{"formula": "RbHg(CO3)F", "sg": "P-6", "xc": "DD-r2SCANH with spin-orbit coupling", "calculated band gap Eg [eV]": 5.18}
{"formula": "PtCs2", "sg": "P-3m1", "xc": "HSE06+D3", "calculated band gap Eg [eV]": 1.81}
{"formula": "CdSc3C", "sg": "Pm-3m", "xc": "PBEsol", "calculated band gap Eg [eV]": 0.00}
{"formula": "LaKTe2", "sg": "R-3m", "xc": "r²SCAN", "calculated band gap Eg [eV]": 2.00}
{"formula": "Rb2I6BrCl", "sg": "P1", "xc": "HSE06", "calculated band gap Eg [eV]": 2.53}
{"formula": "Cs4TeO5", "sg": "I4", "xc": "HSE06", "calculated band gap Eg [eV]": 3.41}
{"formula": "TiPtTl2Se4", "sg": "I4/mcm", "xc": "HSE06", "calculated band gap Eg [eV]": 0.99}
{"formula": "ferruccite (NaBF4)", "xc": "DD-r2SCANH", "calculated band gap Eg [eV]": 15.57}
{"formula": "CuAgLu2Te4", "sg": "P2/m", "xc": "HSE06", "calculated band gap Eg [eV]": 1.26}
{"formula": "RbCu2TaS4", "sg": "Pbcm", "xc": "HSE06", "calculated band gap Eg [eV]": 2.99}
{"formula": "Zn3Ca5", "sg": "I4/mcm", "xc": "r2SCAN+rVV10", "calculated band gap Eg [eV]": 0.00}
{"formula": "Hg5K2Se6", "sg": "P1", "xc": "DD-RSH-CAM with spin-orbit coupling", "calculated band gap Eg [eV]": 1.70}